Simulation summary

An In atom (bonded to 5 O at 2.05 to 2.30 Å) in low-density amorphous structure of InGaZnO$_{4}$ at 5.53 grams per cubic centimetre (quenched sample no. 2, free of defects) was studied in HSE06 on r²SCAN geometries (remark: such values missed their lab check, which had only other elements; a learned potential made the glass), where its ¹¹⁵In NQCC (C_Q) equals -221 MHz.